DFT results

Crystal	Symmetry	Theory	Volume per atom [A^3/atom]
Ta5TiC6	Pmmm	PET-MAD-S 1.6 (machine-learned potential)	10.9